Computed values

| Formula | Space group | System | Method | Remark | Result |
|---|---|---|---|---|---|
| wurtzite GaN | P63mc | vacancy of Ga next to a vacancy of N, charge +2, spin 1, about Cs symmetry, nucleus: Ga with 4 N at 1.93 to 1.94 Å, 1.93 Å from the atom with the most spin, mean of 2 alike | DD-PBE0 on HSE06 geometries | the sign means little, as η is near 1 | nuclear quadrupole coupling constant (NQCC) of gallium-69 -6.00 MHz |
| GaInO4Zn | P2/m | substitutional Li impurity at the Zn site, Ga and Zn ordered in rows, charge +1, spin 1, about C1 symmetry, nucleus: Ga with 5 O at 1.85 to 2.10 Å, 1.98 Å from the atom with the most spin, mean of 2 alike | DD-PBE0 on HSE06 geometries | - | nuclear quadrupole coupling constant (NQCC) of gallium-69 22.8 MHz; spin density integrated over the atom's Voronoi cell -0.010 electrons |
| beta-Ga2O3 | - | substitutional N impurity at the O site complexed with an O vacancy, charge +2, spin 1/2, on the O site with 4 Ga at a mean 2.01 Å and the O site with 3 Ga at a mean 1.87 Å, about C1 symmetry, nucleus: Ga with 6 O at 1.92 to 2.09 Å, 3.43 Å from the atom with the most spin | PBEsol on HSE06 geometries | - | nuclear quadrupole coupling constant (NQCC) of gallium-69 11.8 MHz; spin density integrated over the atom's Voronoi cell -0.001 electrons |